r2SCAN+rVV10 run on tetragonal BiSn4Te3 [I4/mmm] finished: Bi 6s orbital occupancy per atom = 1.7, centroid of the occupied Bi 6s PDOS (E_F = 0) = -10.84 eV, Bi 6p orbital occupancy per atom = 3.3, centroid of the occupied Bi 6p PDOS (E_F = 0) = -2.69 eV, Sn 5s orbital occupancy per atom = 1.8, centroid of the occupied Sn 5s PDOS (E_F = 0) = -6.47 eV
r2SCAN+rVV10 run on triclinic K2HgIn2I6 [P-1] finished: K 3p orbital occupancy per atom = 6.0, DOS-weighted average of E − E_VBM over occupied K 3p states = -13.54 eV, Hg 5d orbital occupancy per atom = 9.9, DOS-weighted average of E − E_VBM over occupied Hg 5d states = -6.40 eV, In 5s orbital occupancy per atom = 1.4, DOS-weighted average of E − E_VBM over occupied In 5s states = -4.66 eV
r2SCAN+rVV10 run on orthorhombic MnSbSe3 [Pnma] finished: Mn 3d orbital occupancy per atom = 5.3, centroid of the occupied Mn 3d PDOS (E_F = 0) = -3.57 eV, Sb 5s orbital occupancy per atom = 1.9, centroid of the occupied Sb 5s PDOS (E_F = 0) = -9.01 eV, Sb 5p orbital occupancy per atom = 2.5, Se 4p orbital occupancy per atom = 4.6
r2SCAN+U run on monoclinic Sr3Ti2VO9 [C2/m] finished: Ti 3d orbital occupancy per atom = 1.9, DOS-weighted average of E − E_VBM over occupied Ti 3d states = -4.45 eV, V 3d orbital occupancy per atom = 2.9, DOS-weighted average of E − E_VBM over occupied V 3d states = -3.78 eV, O 2p orbital occupancy per atom = 5.1, DOS-weighted average of E − E_VBM over occupied O 2p states = -3.44 eV